DFT results

Task: estimate the r²SCAN result for ordered Ba0.125Sr0.375Ca0.5 [Pmn21].
Answer: bulk modulus 13 GPa